{"compound": "rhombohedral Sc2AsTe", "space_group": "R-3m", "method": "r2SCAN", "scandium electric field gradient (Vzz) [×10²¹ V/m²]": 0.19, "Sc-site field-gradient asymmetry parameter": 0.00, "Sc quadrupolar coupling constant CQ (absolute value) [MHz]": 0.999, "highest zero-field quadrupole resonance frequency of the Sc nuclei [MHz]": 0.214, "arsenic electric field gradient (Vzz) [×10²¹ V/m²]": 0.28, "As-site field-gradient asymmetry parameter": 0.00}
{"compound": "rhombohedral RbAg2IrCl6 (rubidium silver iridium chloride)", "space_group": "R-3", "method": "r²SCAN+rVV10", "chlorine electric field gradient (Vzz) [×10²¹ V/m²]": 16.6, "Cl-site field-gradient asymmetry parameter": 0.14, "Cl quadrupolar coupling constant CQ (absolute value) [MHz]": 32.7, "highest zero-field quadrupole resonance frequency of the Cl nuclei [MHz]": 16.4}
{"compound": "K2PaF6", "space_group": "P-62m", "method": "r2SCAN", "potassium electric field gradient (Vzz) [×10²¹ V/m²]": 2.19, "K-site field-gradient asymmetry parameter": 0.01, "K quadrupolar coupling constant CQ (absolute value) [MHz]": 3.20, "highest zero-field quadrupole resonance frequency of the K nuclei [MHz]": 1.60}
{"compound": "cubic Na2NiH6 (sodium nickel hydride)", "space_group": "Fm-3m", "method": "r2SCAN", "sodium electric field gradient (Vzz) [×10²¹ V/m²]": 0.00, "nickel electric field gradient (Vzz) [×10²¹ V/m²]": 0.00, "hydrogen electric field gradient (Vzz) [×10²¹ V/m²]": 1.14, "H-site field-gradient asymmetry parameter": 0.00, "H quadrupolar coupling constant CQ (absolute value) [MHz]": 0.079, "highest zero-field quadrupole resonance frequency of the H nuclei [MHz]": 0.059}
{"compound": "hexagonal Zr4GeC2Sb", "space_group": "P-6m2", "method": "r2SCAN", "antimony electric field gradient (Vzz) [×10²¹ V/m²]": -22.7, "Sb-site field-gradient asymmetry parameter": 0.00, "Sb quadrupolar coupling constant CQ (absolute value) [MHz]": 298, "highest zero-field quadrupole resonance frequency of the Sb nuclei [MHz]": 89.5}
{"compound": "tetragonal intermetallic Y2AuZn", "space_group": "P4/mmm", "method": "r2SCAN", "yttrium electric field gradient (Vzz) [×10²¹ V/m²]": 0.74, "Y-site field-gradient asymmetry parameter": 0.00, "zinc electric field gradient (Vzz) [×10²¹ V/m²]": 2.41, "Zn-site field-gradient asymmetry parameter": 0.00, "Zn quadrupolar coupling constant CQ (absolute value) [MHz]": 7.12, "highest zero-field quadrupole resonance frequency of the Zn nuclei [MHz]": 2.14}
{"compound": "orthorhombic BaAlGe3 (barium aluminum germanide)", "space_group": "Fmm2", "method": "r2SCAN", "barium electric field gradient (Vzz) [×10²¹ V/m²]": -2.71, "Ba-site field-gradient asymmetry parameter": 0.28, "Ba quadrupolar coupling constant CQ (absolute value) [MHz]": 15.4, "highest zero-field quadrupole resonance frequency of the Ba nuclei [MHz]": 7.82, "aluminum electric field gradient (Vzz) [×10²¹ V/m²]": -0.11, "Al-site field-gradient asymmetry parameter": 0.81}
{"compound": "triclinic C2H18CdN2O12S2", "space_group": "P-1", "method": "r²SCAN+rVV10", "carbon electric field gradient (Vzz) [×10²¹ V/m²]": 3.46, "C-site field-gradient asymmetry parameter": 0.37, "sulfur electric field gradient (Vzz) [×10²¹ V/m²]": 1.00, "S-site field-gradient asymmetry parameter": 0.46, "S quadrupolar coupling constant CQ (absolute value) [MHz]": 1.67, "highest zero-field quadrupole resonance frequency of the S nuclei [MHz]": 0.864}
{"compound": "NbV6Mo3", "space_group": "P21/m", "method": "r2SCAN", "niobium electric field gradient (Vzz) [×10²¹ V/m²]": 2.34, "Nb-site field-gradient asymmetry parameter": 0.81, "Nb quadrupolar coupling constant CQ (absolute value) [MHz]": 18.1, "highest zero-field quadrupole resonance frequency of the Nb nuclei [MHz]": 2.85}
{"compound": "monoclinic intermetallic Ca4CuIn", "space_group": "C2/c", "method": "r2SCAN", "copper electric field gradient (Vzz) [×10²¹ V/m²]": 2.81, "Cu-site field-gradient asymmetry parameter": 0.01, "Cu quadrupolar coupling constant CQ (absolute value) [MHz]": 15.0, "highest zero-field quadrupole resonance frequency of the Cu nuclei [MHz]": 7.48, "indium electric field gradient (Vzz) [×10²¹ V/m²]": -7.40, "In-site field-gradient asymmetry parameter": 0.64}
{"compound": "rhombohedral PrH2I", "space_group": "R-3m", "method": "r²SCAN+rVV10", "iodine electric field gradient (Vzz) [×10²¹ V/m²]": 7.57, "I-site field-gradient asymmetry parameter": 0.00, "I quadrupolar coupling constant CQ (absolute value) [MHz]": 126, "highest zero-field quadrupole resonance frequency of the I nuclei [MHz]": 37.8}
{"compound": "La4BiSeS2", "space_group": "P2/m", "method": "r²SCAN+rVV10", "bismuth electric field gradient (Vzz) [×10²¹ V/m²]": -2.09, "Bi-site field-gradient asymmetry parameter": 0.37, "Bi quadrupolar coupling constant CQ (absolute value) [MHz]": 21.3, "highest zero-field quadrupole resonance frequency of the Bi nuclei [MHz]": 3.51, "selenium electric field gradient (Vzz) [×10²¹ V/m²]": -2.09, "Se-site field-gradient asymmetry parameter": 0.75}
{"compound": "ZrBr2Cl6", "space_group": "C2/c", "method": "r²SCAN+rVV10", "zirconium electric field gradient (Vzz) [×10²¹ V/m²]": 4.66, "Zr-site field-gradient asymmetry parameter": 0.90, "Zr quadrupolar coupling constant CQ (absolute value) [MHz]": 19.8, "highest zero-field quadrupole resonance frequency of the Zr nuclei [MHz]": 5.34, "bromine electric field gradient (Vzz) [×10²¹ V/m²]": 130, "Br-site field-gradient asymmetry parameter": 0.02}
{"compound": "rhombohedral Y8SiP3Te4", "space_group": "R-3m", "method": "r²SCAN+rVV10", "silicon electric field gradient (Vzz) [×10²¹ V/m²]": 0.32, "Si-site field-gradient asymmetry parameter": 0.00, "phosphorus electric field gradient (Vzz) [×10²¹ V/m²]": -0.41, "P-site field-gradient asymmetry parameter": 0.69}
{"compound": "tetragonal UZr4N5 (uranium zirconium nitride)", "space_group": "I4/m", "method": "r2SCAN", "zirconium electric field gradient (Vzz) [×10²¹ V/m²]": 1.14, "Zr-site field-gradient asymmetry parameter": 0.91, "Zr quadrupolar coupling constant CQ (absolute value) [MHz]": 4.86, "highest zero-field quadrupole resonance frequency of the Zr nuclei [MHz]": 1.30}
{"compound": "BaFe2As2", "space_group": "I4/mmm", "method": "r2SCAN", "barium electric field gradient (Vzz) [×10²¹ V/m²]": -5.89, "Ba-site field-gradient asymmetry parameter": 0.35, "Ba quadrupolar coupling constant CQ (absolute value) [MHz]": 33.6, "highest zero-field quadrupole resonance frequency of the Ba nuclei [MHz]": 17.1, "iron electric field gradient (Vzz) [×10²¹ V/m²]": -2.51, "Fe-site field-gradient asymmetry parameter": 0.77}
{"compound": "AcNiZn2", "space_group": "Cmcm", "method": "r2SCAN", "zinc electric field gradient (Vzz) [×10²¹ V/m²]": 4.49, "Zn-site field-gradient asymmetry parameter": 0.24, "Zn quadrupolar coupling constant CQ (absolute value) [MHz]": 13.2, "highest zero-field quadrupole resonance frequency of the Zn nuclei [MHz]": 3.93}
{"compound": "SrIr2In5", "space_group": "Immm", "method": "r2SCAN", "strontium electric field gradient (Vzz) [×10²¹ V/m²]": 6.36, "Sr-site field-gradient asymmetry parameter": 0.20, "Sr quadrupolar coupling constant CQ (absolute value) [MHz]": 46.9, "highest zero-field quadrupole resonance frequency of the Sr nuclei [MHz]": 7.79}
{"compound": "rhombohedral Ca2AtBr3", "space_group": "R-3m", "method": "r²SCAN+rVV10", "astatine electric field gradient (Vzz) [×10²¹ V/m²]": 10.9, "At-site field-gradient asymmetry parameter": 0.00, "bromine electric field gradient (Vzz) [×10²¹ V/m²]": -3.07, "Br-site field-gradient asymmetry parameter": 0.68, "Br quadrupolar coupling constant CQ (absolute value) [MHz]": 22.9, "highest zero-field quadrupole resonance frequency of the Br nuclei [MHz]": 12.3}
{"compound": "Sr3CaN2Cl2", "space_group": "Cm", "method": "r2SCAN", "calcium electric field gradient (Vzz) [×10²¹ V/m²]": 2.68, "Ca-site field-gradient asymmetry parameter": 0.12, "Ca quadrupolar coupling constant CQ (absolute value) [MHz]": 2.65, "highest zero-field quadrupole resonance frequency of the Ca nuclei [MHz]": 0.566}
{"compound": "monoclinic ordered Hf2Te2.5S0.5", "space_group": "C2/m", "method": "r²SCAN+rVV10", "sulfur electric field gradient (Vzz) [×10²¹ V/m²]": -1.68, "S-site field-gradient asymmetry parameter": 0.51, "S quadrupolar coupling constant CQ (absolute value) [MHz]": 2.81, "highest zero-field quadrupole resonance frequency of the S nuclei [MHz]": 1.46}
{"compound": "tetragonal intermetallic Ca2NiAu3Ga4", "space_group": "P-4m2", "method": "r2SCAN", "calcium electric field gradient (Vzz) [×10²¹ V/m²]": 1.00, "Ca-site field-gradient asymmetry parameter": 0.22, "Ca quadrupolar coupling constant CQ (absolute value) [MHz]": 0.985, "highest zero-field quadrupole resonance frequency of the Ca nuclei [MHz]": 0.210}
{"compound": "tetragonal intermetallic ScHfRuZn", "space_group": "P4mm", "method": "r2SCAN", "scandium electric field gradient (Vzz) [×10²¹ V/m²]": -1.05, "Sc-site field-gradient asymmetry parameter": 0.00, "Sc quadrupolar coupling constant CQ (absolute value) [MHz]": 5.58, "highest zero-field quadrupole resonance frequency of the Sc nuclei [MHz]": 1.20, "hafnium electric field gradient (Vzz) [×10²¹ V/m²]": 2.78, "Hf-site field-gradient asymmetry parameter": 0.00}
{"compound": "tetragonal intermetallic YPd5Al2", "space_group": "I4/mmm", "method": "r2SCAN", "yttrium electric field gradient (Vzz) [×10²¹ V/m²]": -2.07, "Y-site field-gradient asymmetry parameter": 0.00, "aluminum electric field gradient (Vzz) [×10²¹ V/m²]": -0.64, "Al-site field-gradient asymmetry parameter": 0.00, "Al quadrupolar coupling constant CQ (absolute value) [MHz]": 2.26, "highest zero-field quadrupole resonance frequency of the Al nuclei [MHz]": 0.677}